DFT results

Crystal & Symmetry & Method & Remark & Bulk modulus [GPa] \\
\hline
MnCoSi$_{4}$ & No. 123 & MACE-MPA-0 (machine-learned potential) & - & 169 \\
RbK3Tl2I6 & C2, monoclinic & DFT (PBEsol) & - & 14 \\
Ba$_{2}$ZrFeO$_{6}$ & No. 225 & DFT (PBEsol) & doubtful & 176 \\
Ba$_{2}$Ga$_{4}$TeSe$_{7}$ & No. 6 & PET-OMat-S (machine-learned potential) & - & 24 \\